Compound & System & Method & Remark & Result \\
\hline
amorphous Ga$_{2}$O$_{3}$ & Ga atom (neighbours O at 1.89, 1.89, 1.98 and 2.09 Å; H at 1.60 Å; nearest metal Ga at 2.85 Å; 1.6 Å from the defect) at an O vacancy holding one H (charge -1; as H on metal; the missing O was bonded to 3 Ga; nearest metals Ga at 1.7 Å, Ga at 1.8 Å, Ga at 2.5 Å, Ga at 3.0 Å and Ga at 3.7 Å) & HSE06 ΔSCF on r2SCAN geometries & not checked against measurements; a learned potential made the glass; metals trap two of the electrons, and in HSE06 such forms are almost never as stable as charge +1; without the cell's charged background, about 0.2 eV higher per unit of positive charge & ΔE$_{B}$(Ga 2p) with respect to the pristine-film Ga average -0.16 eV \\
amorphous InGaZnO4 of low density (4.75 g/cm³) & In atom (bonded to 5 O at 2.12 to 2.31 Å), defect-free, quenched sample 4 & HSE06 on r2SCAN geometries & such values missed their lab check, which had only other elements; a learned potential made the glass & quadrupole coupling constant C_Q of ¹¹⁵In -183 MHz \\
bare W(110) & ordered monolayer of the phosphonic acid C12H27O3P (R-PO(OH)2 → RPO3H* + ½ H2, R = dodecyl), 3.54 molecules per nm², 1 per cell & optB88-vdW on rev-vdW-DF2 geometries & not checked against measurements & SAM formation energy per molecule vs the unfunctionalized surface and gas-phase precursor (negative if exothermic) -4.09 eV \\
SnO$_{2}$ (tetragonal, P42/mnm) with 3.12% Ge occupancy of the Sn site (8.6×10²⁰ cm⁻³) & non-SOC calculation, ordered array of neutral impurities, host at its undoped r2SCAN lattice constants & TASK on r2SCAN geometries & not checked against measurements & doping-induced valence band edge shift (aligned at the host cores) 0.049 eV; Bloch character retained by the valence band edge 97 %; Ge contribution to the valence band maximum 0.0 %; shift of the conduction band minimum on doping, referenced to the host atomic cores -0.059 eV; retained spectral weight at the conduction band minimum (CBM) 99 %; fraction of the conduction band edge state on germanium 2.4 % \\
gas-phase reaction La(tBu)3 → La(tBu)2 + tBu & - & ωB97M-V//PBE0-D3(BJ) & not checked against measurements & DH_298 (bond dissociation enthalpy) 240.7 kJ mol⁻¹; ΔG (298 K, 1 bar) 183 kJ mol⁻¹; ΔG (500 K, 1 bar) 142 kJ mol⁻¹; ΔG (700 K, 1 bar) 102 kJ mol⁻¹ \\
amorphous In-Zn mixed oxide with a molar In-to-Zn ratio of 1:5 & Zn atom (with a share of the trapped electrons; neighbours O at 2.00, 2.00 and 2.04 Å; nearest metal Zn at 2.56 Å; 1.87 Å from the defect) at an O vacancy (charge 0; the missing O was bonded to 4 Zn; nearest metals Zn at 1.7 Å, Zn at 1.9 Å, Zn at 2.1 Å, Zn at 2.8 Å and Zn at 2.9 Å) & HSE06 ΔSCF on r2SCAN geometries & not checked against measurements; a learned potential made the glass; it may ionize in a larger cell & ΔE$_{B}$(Zn 2p) with respect to the pristine-film Zn average -0.65 eV \\
clean Pt(111) & one impact of a neutral 14.3 eV Xe atom, projectile launched 45° from the normal, aimed to miss one top-layer platinum atom by 1.71 Å and another by 0.47 Å, 0 K substrate, depths taken from the highest host atom, negative above it & r2SCAN molecular dynamics & one trajectory, not a mean & E$_{kin}$,slab(t = 90.2 fs) 1.35 eV; E$_{kin}$,slab(t = 108.3 fs) 2.46 eV; E$_{kin}$,slab(t = 116.3 fs) 3.08 eV; E$_{kin}$,slab(t = 129.1 fs) 4.04 eV; E$_{kin}$,slab(t = 168.3 fs) 2.74 eV; E$_{kin}$,slab(t = 206.7 fs) 2.19 eV \\
CH$_{3}$C(O)O on Rh(111) & - & RPBE//rev-vdW-DF2 & the same calculation in rev-vdW-DF2 missed its lab check & reaction energy to form it from the gases CH$_{4}$, H$_{2}$O and H$_{2}$ 2.50 eV \\
dissociative ionization of gaseous CrO$_{2}$Cl(NH$_{2}$) into CrOCl(NH$_{2}$) + O⁺ + 2 e⁻ by electron impact & - & ωB97M-V//ωB97X-D3(BJ) & not checked against measurements; unsure, as CCSD(T) disagrees; the double hybrid and the other functionals disagree & thermochemical threshold E$_{th}$(0 K) 17.69 eV \\
reaction HSCH$_{2}$CH$_{2}$SH(g) → CH$_{2}$CH$_{2}$SH(g) + SH(g) & parent molecule: 1,2-ethanedithiol & CCSD(T)//ωB97X-D3(BJ) & not checked against measurements & bond dissociation energy at 0 K 3.11 eV \\
α-cristobalite SiO2(101) with 4.9 single silanols per nm² & Si atom (in Cl5Si2; bonded to 2 Cl and Si, and to O of the surface) of the adsorbed product of the step O-H* + Si2Cl6 → O-Si(SiCl3)Cl2* + HCl (SiCl3 = trichlorosilyl), coverage 0.61 per nm² & PBEsol ΔSCF on r2SCAN+rVV10 geometries & its lab check passed, but had no case like this; the product may have lower forms & silicon 2p3/2 ionisation energy referred to the adsorbate-free surface's vacuum level after calibration against a single measured line 108.49 eV; binding energy offset of the silicon 2p3/2 photoemission peak from the substrate's own peak 0.09 eV \\
aqueous reaction of [B(OH)$_{2}$F-F]⁻ with H$_{3}$O⁺ that splits the B-F bond by acid hydrolysis & 1 M etchant, +3 explicit H2O, dissociative route & ωB97M-V/C-PCM//B3LYP-D4 & this method missed its lab check & maximum Gibbs energy rise from the reactants or any minimum to a later transition state at 25 °C 48.7 kJ mol⁻¹; base-10 logarithm of the per-bond Eyring rate in s⁻¹ at 25 °C and an etchant concentration of 1 mol L⁻¹ 4.3 \\
rocksalt MgO & point defect $\mathrm{Na_{Mg}}$, charge-state-specific ground-state geometry & HSEsol & not checked against measurements & diagonal component of the isotropic elastic dipole tensor, P$_{11}$ = P$_{22}$ = P$_{33}$ (charge state -1, E$_{F}$ at VBM, positive for lattice expansion) 5.7 eV \\
an extra Be atom in amorphous Si3N4 & Fermi level at mid-gap & HSE06 on r2SCAN geometries & not checked against measurements; a learned potential made the glass; no lower charge was tried; the guest binds to a flaw of the glass in some cells & thermodynamically stable charge state 2 e \\
isolated system of one neutral zirconium atom and one neutral cadmium atom & energies in the center-of-mass system, collision at zero impact parameter, lowest state found & scalar-relativistic Hartree-Fock & not checked against measurements & distance of closest approach r$_{0}$ at E = 1000 eV 0.692 Å; distance of closest approach r$_{0}$ at E = 3000 eV 0.488 Å \\
a-InGaZnO (In:Ga:Zn = 2:2:1) & O atom (bonded to 1 In and 2 Ga at 1.82 to 2.25 Å), quenched sample no. 4, free of defects & HSE06 on r2SCAN geometries & such values missed their lab check; a learned potential made the glass & electric quadrupole coupling constant C_Q of the O-17 nucleus 6.34 MHz \\